Formula & Symmetry & System & Method & Remark & Result \\
\hline
Mg(V₀.₇₅Cr₀.₂₅)₂O₄ & I4₁/a & random substitutional alloy & r2SCAN+U & - & net spin moment 0.00 μB/atom \\
Mg₀.₆₂₅Cu₀.₃₇₅WO₄ & P2/c & random substitutional alloy & r2SCAN & - & net spin moment 0.00 μB/atom \\
(Bi₀.₇₅Fe₀.₂₅)₂S₃ & P1 & random substitutional alloy & r2SCAN+rVV10 & The cell didn't keep the structure that is given, since its atoms moved up to 1.1 Å from their sites, so its values are those of a distorted form & net spin moment 0.00 μB/atom \\
Zn₀.₇₅Mn₀.₂₅Se & F-43m & random substitutional alloy & r2SCAN & - & net spin moment 0.00 μB/atom; volume above Vegard's law 0.2 % \\
BiFe₀.₆₂₅Al₀.₃₇₅O₃ & R3c & random substitutional alloy & r2SCAN+U & - & net spin moment 0.00 μB/atom \\
VGaO₃ & C2/c & random substitutional alloy & r2SCAN+U & - & net spin moment 0.00 μB/atom \\
Cu2Cd0.75Mn0.25SnS4 & I-42m & random alloy & r2SCAN & - & net spin moment 0.00 μB/atom \\
Ni₀.₆₂₅Mg₀.₃₇₅TiO₃ & R-3 & random substitutional alloy & r2SCAN+U & - & net spin moment 0.00 μB/atom \\